Simulation summary

Formula & Symmetry & Case & Method & Bulk modulus [GPa] & experiment \\
\hline
barium orthostannate & Fddd & - & rigid-ion Morse (force field) & 47 & - \\
Cs2 Hg2 S3 & C2/m & - & PET-OMAD-S (machine-learned potential) & 23 & - \\
Ta2 Ti2 W3 & R-3m & in the Ta2W3Mo2 lattice & PBEsol & 227 & - \\
LiNbO3-type zinc metatitanate & - & - & PET-OMat-S (machine-learned potential) & 166 & - \\
Ti2Ru & P-3m1 & - & PBEsol & 181 & - \\
LaNiO6I & P312 & - & HISS & 142 & - \\
HfCrAl6 & P4/mmm & - & PET-OMat-S (machine-learned potential) & 103 & - \\
Al3 Co1 Cu3 Pt1 & P4mm & - & PBEsol & 166 & - \\
B1 C3 Ru2 & Fmm2 & - & r2SCAN & 239 & - \\
NbPt3S3Se5 & P3m1 & - & r²SCAN+D3(BJ) & 45 & - \\
CrAl & Pm-3m & - & MACE-MPA-0 (machine-learned potential) & 118 & - \\
NaCl-type lanthanum monosulfide & - & - & PBEsol & 90 & bulk modulus = 89 GPa \\